Calculated properties

formula; case; theory; remark; ⁶⁷Zn quadrupolar coupling constant C_Q [MHz]; asymmetry parameter η of the electric field gradient tensor
low-density amorphous InGaZnO4 (5.24 g/cm³); "Zn atom (bonded to 3 O; 2.57 Å from the defect) at an O vacancy (charge 0; the missing O was bonded to 2 In and 2 Zn; nearest metals In at 2.1 Å, In at 2.1 Å, Zn at 2.5 Å, Zn at 2.6 Å and Ga at 3.7 Å)"; r2SCAN; "such values missed their lab check; a learned potential made the glass; includes a lasting rearrangement of the glass"; 47.5; 0.89